According to r2SCAN + Landauer transport, the fcc Rh(111) junction with an O areal density of 3.6 × 10¹⁸ m⁻² between the two Rh leads (stacking from bottom to top, close-packed rows parallel, leads aligned) (remark: this method missed its lab check on sharp joins of pure metals; an idealized interface; it has moments that may be an artifact) has a RA of the spin-up channel alone of 0.367 fΩ m² and an AR_↓ of 0.362 fΩ m².
At the r2SCAN + Landauer transport level, Mn at the interface of a Σ13 (320)[001] symmetric tilt bicrystal of fcc Cu (taking the place of copper atoms, 4.34 solute atoms per square nanometre) (remark: this method missed its lab check on pure metals' clean boundaries; what a magnetic solute adds depends strongly on the functional; may not be converged) shows a RA of the spin-up channel alone of 0.260 fΩ m² and an AR_↓ of 0.650 fΩ m².
According to r2SCAN + Landauer transport, the Σ3 (552)/(112)[1-10] asymmetric tilt grain boundary in CsCl-type RuAl (remark: this method missed its lab check on pure metals' clean boundaries) has a RA of the spin-up channel alone of 3.30 fΩ m² and an AR_↓ of 3.16 fΩ m².
At the PBEsol + Landauer transport level, the Σ25 (430)[001] symmetric tilt grain boundary in fluorite CoSi2 (remark: the same calculation in r2SCAN missed its lab check on pure metals' clean boundaries; a lower structure may exist; may depend on the cell's size; its magnetic state is unsure) shows a RA of the spin-up channel alone of 2.80 fΩ m² and an AR_↓ of 2.80 fΩ m².